Simulation summary

HSE06 run on tetragonal LaV2Si2C (P4/mmm, #123), germanium incorporated on the silicon sublattice, substitution level 1/8 finished: energy of substitution = 0.08 eV
HSE06 run on hexagonal CaMg3 (P63/mmc, #194), hafnium incorporated on the calcium sublattice, substitution level 1/12 finished: energy of substitution = 1.12 eV
SG4 run on cubic Ba2WInO6 (Fm-3m, #225), lanthanum incorporated on the barium sublattice, substitution level 1/8 (remark: doubtful: it includes the strain energy of another functional's geometry) finished: energy of substitution = 0.60 eV
HSE06 run on BaYB12 (Fm-3m), La substituting for Ba, 1 in 4 finished: energy of substitution = -0.89 eV
r²SCAN+SOC run on BaSr3Zn2 (P4mm), La substituting for Sr (13-fold site), 1 in 12 (remark: doubtful) finished: energy of substitution = 0.02 eV
PBEsol run on tetragonal SrMg2PtSi (I4mm, #107), gold incorporated on the platinum sublattice, substitution level 1/5 finished: energy of substitution = 0.34 eV
r2SCAN run on cubic RuRhZnSn (F-43m, #216), gallium incorporated on the zinc sublattice, substitution level 1/8 finished: energy of substitution = -0.40 eV
rVV10 run on Bi2InSb3Te9 (P3m1), Ge substituting for Bi (site 1 of 2), 1 in 6 finished: energy of substitution = 0.60 eV